formula  space group  case  method  work function φ [eV]
(010)-oriented RuCoNi surface  Pmm2, No. 25  8.9 Å film  vdW-DF-cx  4.6